formula; case; theory; remark; algebraically smallest eigenvalue of P_ij, the elastic dipole tensor, in the 0 charge state (positive if the crystal expands) [eV]; P_2 (q = 0), elastic dipole tensor eigenvalue with P_1 ≤ P_2 ≤ P_3 (positive for expansion) [eV]; highest principal component of the elastic dipole tensor, P_max (charge state 0, positive for expansion of the host) [eV]
4H-CSi; zirconium-on-silicon substitution, lowest-energy structure taken separately for each charge; HSE06; not checked against measurements; 11.2; 17.4; 17.4